Simulation summary

Formula & Symmetry & Case & Theory & Remark & Result \\
\hline
one Li interstitial in porous carbon-doped oxide (SiCOH) with a methyl-to-Si ratio of 2/3 & - & in the 0 charge state, mean over the most stable site of each cell & DD-PBE0 on r2SCAN geometries & not checked against measurements; the glass is a bond-switching model & solution energy relative to an isolated Li atom -0.38 eV \\
the gas-phase dissociation Sn(OH)2 → Sn(OH) + OH & - & - & ωB97M-V//ωB97X-D3(BJ) & not checked against measurements & dissociation energy at 0 K 4.08 eV \\
alpha-Al$_2$O$_3$ & - & Pd substituting for Al (PdAl), most stable configuration of each charge state & DFT (r2SCAN) & the supercell may bias an open shell's anisotropy; not checked against measurements & lowest eigenvalue of the elastic dipole tensor in charge state 0 (positive for lattice expansion) 9.6 eV; middle principal value of the elastic dipole tensor P$_{ij}$ at q = 0 (positive = expands the crystal) 10.4 eV; maximum eigenvalue of the elastic dipole tensor P$_{ij}$ for q = 0 (positive = expansive) 16.7 eV \\
hexagonal Ru & No. 194 & interstitial C diffusion, along the slowest direction, in the (001) plane & RPBE + harmonic transition-state theory on rescaled r2SCAN geometries and vibrations & the same calculation in r2SCAN missed its lab check on diffusivities & log₁₀ D (D in m²/s) at 100 °C -26.5; log₁₀ D (D in m²/s) at 400 °C -17.4; log₁₀ D (D in m²/s) at 800 °C -13.2; diffusion E$_a$ (local Arrhenius slope, 400 °C) 1.51 eV; common logarithm of the diffusion frequency factor D₀ in m²/s at 400 °C -6.1 \\
monoclinic HfO$_2$, space group P21/c, with C substituted on 6.25% of the cation sublattice & - & 0 GPa, Hf$_{30}$C$_2$O$_{64}$ quasirandom supercell, single configuration & DFT (LDA) & not checked against measurements & pseudocubic lattice parameter, shortest axis 5.082 Å; second-longest pseudocubic lattice parameter 5.098 Å; length of the longest pseudocubic cell edge 5.242 Å \\
non-polar orthorhombic (Pbcn) HfO2 with Sn on 12.5% of the cation sites & - & stress-free, one quasi-random Hf28Sn4O64 cell & DFT (LDA) & not checked against measurements & energy relative to the polar orthorhombic Pca2_1 phase 75.9 meV per formula unit \\
SiCl$_2$OH* → SiClOH* + Cl* on the Mo/Si-terminated (110) surface of tetragonal MoSi$_2$ & - & - & rev-vdW-DF2 & the saddle is mainly another motion than the bond's breaking & transition-state Si–Cl bond length for the bond being broken 2.47 Å; TS imaginary mode frequency with a frozen slab (absolute value) 28 cm^-1; net adsorbate charge at the transition state from Bader analysis -0.57 e; ΔZPE‡ (forward) 0.00 eV \\
OH-terminated α-cristobalite SiO$_2$(101) with 4.9 single Si-OH groups per nm² & - & band of the symmetric C-H stretch of CH3 bonded to C (one mode per cell) at the reacting site after the step O-H* + Ru(EtCp)(dmpd) → O-Ru(EtCp)* + Hdmpd (dmpd = 2,4-dimethylpentadienyl), computational cell 1.6 nm² in area & r2SCAN+rVV10 & not checked against measurements; the product may have lower forms & infrared intensity per cell for polarization perpendicular to the surface 1.4 km/mol \\
surface reaction BO(ads) → B(ads) + O(ads) on W(110) & - & - & optB88-vdW//rev-vdW-DF2 & the same calculation in rev-vdW-DF2 missed its lab check & E$_{TS}$ − E$_{IS}$, with the adsorbed reactant as initial state 1.07 eV \\
reaction TaNCl* + H* → TaN* + HCl* on N-terminated ε-TaN(10-11) & - & - & RPBE//rev-vdW-DF2 & only an estimate, as no saddle converged; a reactant or product has no intact minimum & E$_a$ relative to separately adsorbed reactants 3.57 eV \\
oxygen vacancy near the Al$_2$O$_3$/Al$_{0.25}$Ga$_{0.75}$N(0001) interface & - & 0.8 Å into the amorphous Al2O3 from interface 1, the Ga face, (0001), of Al0.25Ga0.75N against Al2O3, total charge 0, reaction: the O vacancy + H2 → 2 H on its cations & r2SCAN + transition-state theory with a kT/h prefactor & one path at one site in one model; an end point may not be fully relaxed; more than one step, with one saddle converged; the path dips below its end; the products have a lower arrangement; not checked against measurements & log10 of the ZPE-corrected reverse rate constant in s⁻¹ at 125 °C 3.2; log10 of the ZPE-corrected reverse rate constant in s⁻¹ at 400 °C 7.4 \\
amorphous form of InGaZnO$_4$ & - & In atom (neighbours O at 2.06, 2.09, 2.11, 2.17 and 2.18 Å; nearest metal Ga at 2.91 Å; 2.55 Å from the defect) at interstitial H (charge +1; as a hydroxyl; nearest metals In at 2.6 Å, In at 2.6 Å, In at 2.8 Å, Ga at 3.3 Å and In at 3.3 Å) & DFT (r2SCAN) & not checked against measurements; a learned potential made the glass; without the cell's charged background, about 0.2 eV higher per unit of positive charge; with the core hole its sign may differ & initial-state chemical shift of the In 1s binding energy from its mean in the defect-free film 0.01 eV; initial-state In 1s core-level binding energy shift relative to the same atom in the defect-free structure 0.42 eV \\
brookite TiO2 with 4 La for Ti and 2 O vacancies in 8 formula units & - & most stable of the configurations tested, unstressed & HSE06 on r2SCAN+rVV10 geometries & the same calculation in r2SCAN+rVV10 missed its lab check; the rutile cell is probably only metastable; the rutile cell is partly reconstructed; the brookite cell is probably only metastable; the brookite cell is partly reconstructed; these methods wrongly put other TiO2 phases below rutile; the brookite cell's phonons weren't tested & relative energy (rutile = 0) -144.8 meV per formula unit \\
gaseous 1-C4H8⁺ & - & doublet, cation of: 1-butene & ωB97X-D3(BJ) & - & zero-point energy 2.879 eV \\
one Co atom on a free-standing 1H-MoSe$_2$ monolayer with an Se tetravacancy, two adjacent sites vacant in both the top and bottom faces & - & relaxed adsorption geometry & r2SCAN+rVV10 & - & Bader partial charge of cobalt 0.19 e; r$_{min}$(Co–Se) 2.41 Å; r$_{min}$(Co–Mo) 2.44 Å \\
hydroxylated m-HfO$_2$($\bar{1}$11) with terminal and bridging OH coverages of 2.3 and 2.3 nm⁻² & - & surface Hf atom (bonded to 6 O, and to O of the adsorbate; 2.0 Å below the adsorbate-free surface's top heavy atom) beside the adsorbed product of the step O-HfI3* + H2O → O-HfI2(OH)* + HI (earlier: HfI4 binds at O-H and loses I as HI), surface concentration Γ = 0.76 nm⁻² & PBEsol ΔSCF on r2SCAN+rVV10 geometries & its lab check passed, but had no case like this; the product may have lower forms; less sure for a transition metal in a compound & Hf 4f7/2 core-level shift with respect to the substrate line 0.07 eV \\